{"formula": "Si(100)-(2×1) with two H per dimer, one on each dimer atom", "case": "reaction SnCl4 → SnCl3* + Cl* (opening one of the surface's Si-Si bonds), 1.18 nm² cell, gas at 10 Pa", "xc": "transition-state theory on rev-vdW-DF2//r2SCAN+rVV10", "remark": "this method missed its lab check on sticking probabilities; other bonds change too; with estimated vibrations", "decadic logarithm of the rate coefficient in s⁻¹ for reaction out of the adsorbed state at 250 °C": 1.7}
{"formula": "gas-phase ligand exchange between Ni(CH2CHCH2)Cp and AlH3 to form NiHCp and AlH2(CH2CHCH2)", "xc": "r2SCAN-D4//ωB97X-D3(BJ)", "remark": "not checked against measurements", "ΔrH(298 K) [kJ mol⁻¹]": 103.9}
{"formula": "added Ta atom in a-Ti42Si8N50", "case": "relaxed from the largest voids, mean over sites", "xc": "PBEsol on r2SCAN geometries", "remark": "not checked against measurements; a learned potential made the glass", "incorporation energy with respect to bulk Ta [eV]": -0.75}
{"formula": "the gas-phase ligand exchange RhCp(CO)2 + AlH3 → RhH(CO)2 + AlH2Cp", "xc": "transition-state theory with Eckart tunneling on ωB97M-V//ωB97X-D3(BJ)", "remark": "not checked against measurements; in ωB97M-V at 300 °C it's limited by the products' separation, so only an upper bound; part of the path wasn't followed, so the barrier may be higher; overstated, as the saddle lies below the reactants", "log₁₀[k∞(100 °C)/(cm³ molec⁻¹ s⁻¹)]": -19.5, "log₁₀[k∞(200 °C)/(cm³ molec⁻¹ s⁻¹)]": -16.9, "log₁₀[k∞(300 °C)/(cm³ molec⁻¹ s⁻¹)]": -15.2, "log₁₀[k∞(400 °C)/(cm³ molec⁻¹ s⁻¹)]": -14.4}
{"formula": "single Ta atom on suspended h-BN monolayer containing one Stone-Wales (5-7-7-5) defect", "case": "where it lands from above", "xc": "r2SCAN+rVV10", "remark": "the atom heals the defect", "electrons lost by Ta according to Bader charge analysis [e]": 0.76, "local magnetic moment on the Ta atom from Hirshfeld partitioning [μB]": 2.56, "total magnetisation [μB]": 3, "minimum Ta–N separation [Å]": 2.19, "minimum Ta–B separation [Å]": 2.25}
{"formula": "amorphous Al2O3 surface bearing 7.2 OH groups per nm²", "case": "reaction OH* + pyrrole → NC4H4* + H2O, 1.11 nm² cell", "xc": "HSE06-D3(BJ)//r2SCAN+rVV10", "remark": "not checked against measurements; one patch of a glass that a learned potential made; other bonds change too; the slab has a lower form", "ΔEr for forming the adsorbed products from the non-interacting reactants [eV]": -0.11, "ΔE_rxn (separated reactants → separated products) [eV]": 0.88, "energy of desorption of the volatile product [eV]": 1.00}
{"formula": "aqueous half-reaction [Ni(OH)(H2O)5]²⁺ + H⁺ + e⁻ ⇌ [Ni(H2O)6]²⁺", "xc": "PBE0-D3(BJ)/SMD//B3LYP-D4 with no outer waters", "remark": "the same calculation in ωB97M-V/SMD missed its lab check; the method's mean absolute error on like measurements is 0.38 V; a ligand is largely a radical, so the oxidation state is only formal", "standard reduction potential vs. SHE [V]": 2.72}
{"formula": "monoclinic HfO2", "sg": "P2_1/c, monoclinic", "case": "In–vacancy defect pair (In_Hf–v_O), charge 0, spin 1/2, on the O site with 3 Hf at a mean 2.08 Å, about C1 symmetry, nucleus: O with 4 Hf at 2.13 to 2.32 Å, 4.11 Å from the atom with the most spin", "xc": "r2SCAN on HSE06 geometries", "remark": "this charge is never the stable one; in a test radical the isotropic part was over 25% off the all-electron value", "isotropic part of the ¹⁷O hyperfine tensor [MHz]": -17.0, "¹⁷O anisotropic HFCC A_aniso (A∥ = A_iso + 2A_aniso) [MHz]": -4.32}